ωB97X-D3(BJ) gives the gas-phase abstraction Ir(Me-amd)(CO)2 + Cl → Ir(CH3NC(CH3)NCH2)(CO)2 + HCl (Me-amd: N,N'-dimethylacetamidinate) an entropy of the doublet transition state relative to the separated reactants at 298 K and 1 bar of -138.4 J/(mol K) and a ΔE_ZPE (doublet TS minus separated reactants) of -7.2 kJ mol⁻¹.
r²SCAN gives Y replacing Zr in HfZrO₄ in Pc (net spin 2 μB at charge +1 and 1 μB at charge 0) (remark: the same atoms are lower as another defect; one charge would lose its carrier to a band) a mass-weighted structural difference ΔQ = (Σ mi ΔR_i²)^½ between charge states +1 and 0 of 2.27 amu^½ Å and a max. atomic displacement, +1/0 of 0.13 Å.
optB88-vdW//rev-vdW-DF2 predicts that Si2Cl6 adsorbed on Co/Si-terminated CoSi(100) precovered with 3.4 PF3 per nm² (1.17 nm² cell) (remark: the same calculation in rev-vdW-DF2 missed its lab check on clean surfaces; an adsorbed state may be short-lived) has a change in adsorption energy relative to the clean surface (positive = weaker binding) of 0.52 eV.
HSE predicts that interstitial oxygen close to the interface of Al₂O₃ with the (0001) face of 4H-SiC (0.4 Å into the amorphous Al2O3 from interface 2, the C face, (000-1), of 4H-SiC against Al2O3, bonded to 1 C + 2 Si at charge +2, bonded to 1 Al + 1 C at charge -2, Fermi level at the VBM of 4H-SiC, against O2 molecules) (remark: one site in one model; its depth differs with its charge; not checked against measurements) has a formation energy of the +2 charge state of -2.50 eV.
PBEsol ΔSCF on r²SCAN+rVV10 geometries gives a C atom (in C8H20N2OTa; bonded to N and 3 C) of the adsorbed product of the step O-Ta(NtBu)(NEt2)2* + H2O → O-Ta(NtBu)(NEt2)(OH)* + HNEt2 (earlier: Ta(NtBu)(NEt2)3 binds at O-H and loses NEt2 as HNEt2) on OH-terminated amorphous Ta₂O₅ (4.7 OH nm⁻²) (coverage 0.79 per nm²) (remark: its lab check passed, but had no case like this; one small patch, and a learned potential made the glass; the surface is metastable, as it has a lower form; the product may have lower forms) a C 1s core-level binding energy (CLBE, from the surface's pre-adsorption vacuum level, aligned to one measured peak) of 290.44 eV.
r²SCAN+rVV10 predicts that the reaction Si-O + NH3 → Si-NH2 + H-O of one molecule with one Si-O bond in amorphous Y2Si2O7 (at one 1.61 Å bond picked for a low transition state, with the attacked Si bonded to 4 O, and the leaving O to 1 Si and 2 Y at angles of 120° and 130° to the bond, at the transition state) (remark: a learned potential made the glass; other bonds change too; the attacked bond doesn't fully break; a higher saddle may lie on the way) has a Si(attacked)–O(leaving) distance of 1.73 Å, a d(Si–N) between the attacked atom and the N from the molecule of 2.29 Å, an interatomic distance between the reacting molecule's N and the migrating H of 2.09 Å and a leaving O–transferred H separation of 0.98 Å.
DD-RSH-CAM predicts that Sr replacing Sc in ScAl₇N₈ in Cm (an ordered alloy) (remark: this charge state isn't settled) has a shortest Sr–N bond length, q = -1 of 2.27 Å and a Sr displacement from the ideal lattice site, charge state -1 of 0.08 Å.
LAK with a full core hole on r²SCAN geometries predicts that an O atom (of a hydroxyl; neighbours Ga at 1.92 Å (which has 4 O), Ga at 1.95 Å (5 O); H at 0.993 Å; 0.99 Å from the defect) at interstitial H (charge +1; as a hydroxyl; nearest metals Ga at 2.3 Å, Ga at 2.4 Å, Ga at 2.7 Å, Ga at 2.9 Å and Ga at 3.0 Å) in Ga-Zn-O in the amorphous phase (Ga:Zn at. ratio 5:1) (1 eV broadening, energy scale calibrated to ZnO's measured peak) (remark: not checked against measurements; a learned potential made the glass) has an O K-edge absorption intensity at the top of peak 1 of 2 (as a cross section) of 0.94 Mb and a X-ray absorption cross-section σ at the 2nd of 2 O K-edge peaks of 1.50 Mb.
HSE gives Mn replacing B in c-BN (net spin 1 μB at charge +1 and 2 μB at charge 0, in a metastable form at charge 0) (remark: a lower electronic state was found; such barriers missed their lab check, and real ones can be far lower) a classical hole capture barrier at charge 0 from the configuration coordinate diagram of 1.14 eV and an activation barrier for capture of a hole at charge 0, Marcus model of 1.04 eV.
HSE predicts that Mg on Ga's site next to Mg on Ga's site in wurtzite GaN in P63mc (charge -1, spin 1/2, about Cs symmetry, nucleus: N with 3 Ga at 1.91 to 1.92 Å and 1 Mg at 2.06 Å, 3.2 Å from the atom with the most spin) has a net p-electron spin within the atom's projector augmented-wave sphere of 0.050 electrons.
DD-RSH-CAM gives Pd replacing Zn in MgZn₇Se₈ in F4̄3m (an ordered alloy, on the 4b site with 4 Se neighbours at a mean 2.47 Å) a most positive stable charge of 1 e and a lowest thermodynamically stable charge state of -1 e.
DLPNO-CCSD(T)/CBS//B3LYP-D4 plus ωB97M-V/SMD solvation gives the aqueous oxidation of the Si-Si bond of SiH2(SiH3)-SiH3 (a cluster model of silicon) by H2O2 (1 further explicit water, etchant at 1 mol/L, multistep oxidation) (remark: this method missed its lab check; the change with temperature is unreliable) a per-bond log10 TST rate (rate in s⁻¹) for 1 M etchant at T = 80 °C of -10.6.
r²SCAN+rVV10//rev-vdW-DF2 gives (CH₃)₃CNH₂(ads) → CH₃C(CH₂)(CH₃)NH₂(ads) + H(ads) on Ru(0001) at a CH₃ precoverage of 5.9 nm⁻² (1.02 nm² cell) (remark: the same calculation in rev-vdW-DF2 missed its lab check on clean surfaces' barriers) an activation energy from the adsorbed reactant of 0.72 eV and a difference in gas-referenced transition-state energy between the covered and clean surfaces (covered − clean) of 0.97 eV.
HSE predicts that a vacancy–N defect pair (V_S–N_S) in tungstenite (WS₂) in P6₃/mmc (2H polytype, at the measured lattice, charge -1, C1 symmetry, local vibrational mode: the 2nd highest of 4) has a harmonic frequency ω of 620 cm-1.
ωB97M-V//ωB97X-D3(BJ) gives the gas-phase dissociation VEt3(OH)⁻ → VEt2(OH) + C2H5⁻ (remark: not checked against measurements) a reaction energy for dissociation at 0 K of 3.63 eV.
r²SCAN on r²SCAN+rVV10 geometries gives HfS2 (P-3m1) with Nb on 11.1% of the Hf sites (1.7×10²¹ cm⁻³) (bulk layered crystal, periodic array of neutral dopants, at the undoped r2SCAN+rVV10 lattice, no spin-orbit coupling) (remark: not checked against measurements; its carriers are neither clearly free nor bound; the conduction band edge is ill-defined) a change in energy on doping of the lowest component of the split majority-spin conduction band edge of -0.579 eV, a percentage spectral weight in the lowest-lying majority-spin level of the split conduction band bottom of 53 %, a majority-spin energy shift due to doping of the second-lowest-lying level of the split conduction band bottom of 0.331 eV and a majority-spin spectral weight of the second-lowest split conduction-band-edge level of 38 %.
rev-vdW-DF2 gives WF₆ adsorbed on Si-terminated tetragonal WSi₂(112) precovered with 4.8 CH₃ per nm² (1.24 nm² cell) a maximum W-F bond length within the adsorbate of 1.89 Å.
optB88-vdW on rev-vdW-DF2 geometries predicts that an ordered monolayer of the carboxylic acid C12H22O2 (R-COOH → RCOO* + H*, R = undec-10-enyl, H* on a surface anion) on pristine (101̄0) surface of wurtzite ZnO (remark: not checked against measurements; a small difference, which magnifies errors) has an energy change per molecule added on taking the packing density from 2.98 to 3.98 per nm² (negative if energy is released) of -2.6 eV and an energy change per molecule added on taking the packing density from 3.98 to 4.47 per nm² (negative if energy is released) of -2.5 eV.
RPBE-D3//r²SCAN+rVV10 gives CO adsorbed on GaAs(110), with one OH on each top Ga and one H on each top As (coverage 0.74 per nm², reacted: CHO2 (with OH from the surface, on Ga)) (remark: not checked against measurements; the surface is metastable, as it has a lower form; other products may be lower) a reaction energy for chemisorption from the gas, with reaction at the surface (negative = exothermic) of -0.92 eV.
r²SCAN-D4/SMD//B3LYP-D4 gives aqueous Si-N scission of Si(NH₂)F₂-N(SiH₃)₂ (SiN cluster model) by 2 HF (3 further explicit waters, etchant at 1 mol/L, its parts already together, an alternative to the lowest path found, associative path) (remark: this method missed its lab check; rough, as a constrained structure stands in for a saddle; ωB97M-V's Si-N barriers are far below those from measured etch rates) a Δ‡G at 25 °C (greatest increase from the reactants or any preceding local minimum) of 36.4 kJ mol⁻¹.
PBEsol on r²SCAN+rVV10 geometries gives wurtzite Ga₀.₆₇Sc₀.₃₃N(0001) sandwiched between short-circuited Hf(0001) electrodes (8 cation planes thick, ordered alloy with zigzag chains of the rarer cation, hcp Hf strained to fit the film, single domain) (remark: the same calculation in HSE06 missed its lab check; an interface reacted; rough, as the potential in the film isn't linear) an electron Schottky barrier height with polarization pointing away from the interface of 0.67 eV, an n-type SBH (polarization into the interface) of 1.04 eV, a p-type SBH (polarization away from the interface) of 2.31 eV and a hole barrier height for polarization directed toward the interface of 1.94 eV.
optB88-vdW//rev-vdW-DF2 gives the reaction MoOCl3* → MoCl3* + O* on Mo(110) precovered with 10.7 O per nm² (1.12 nm² cell) (remark: the same calculation in rev-vdW-DF2 missed its lab check on clean surfaces' barriers; the layer rearranges into a higher form than its reference, and a lower one may exist; an adsorbed state may be short-lived; it may split as it lands; a ligand has nearly left the adsorbed molecule; the layer has a lower arrangement that the search missed; the barrier may be far too high, as the path may not begin at the reactant's lowest pose; only an estimate, as no saddle converged) an activation energy from the adsorbed reactant of 1.62 eV.
PBE0-D3(BJ)//ωB97X-D3(BJ) predicts that dissociative electron capture by gaseous Cr(CO)₄(PF₃) to form the Cr(CO)₄⁻ anion and neutral PF₃ (remark: not checked against measurements) has a 0 K thermochemical threshold energy of -0.18 eV.
optB88-vdW//rev-vdW-DF2 predicts that Al(CH₃)₂Cl on Al/Sc-terminated Al₃Sc(111) with 5.2 preadsorbed I atoms/nm² (1.16 nm² cell) (remark: the same calculation in rev-vdW-DF2 missed its lab check on clean surfaces; the layer rearranges into a higher form than its reference, and a lower one may exist) has a ΔE_ads (negative for stable adsorption) of -1.02 eV.